First-principles data

1. missing O atom near the interface of amorphous HfO2 with amorphous Al2O3, 1.9 Å into the amorphous HfO2 from interface 1: HSE06 (remark: one site in one model; shallow levels aren't counted; the defect moves or rebonds away from this site; a lower structure may be missing) thermodynamically stable charge state with E_F at the valence band maximum of amorphous HfO2 2 e, equilibrium charge state at E_F = E_C in a-HfO2 -2 e
2. missing O atom near the interface of amorphous HfO2 with amorphous SiO2, atomistic model 2, 0.3 Å into the amorphous HfO2 from interface 1: TASK (remark: one site in one model; shallow levels aren't counted; a lower structure may be missing) thermodynamically stable charge state with E_F at the valence band maximum of amorphous HfO2 2 e, equilibrium charge state at E_F = E_C in a-HfO2 0.00 e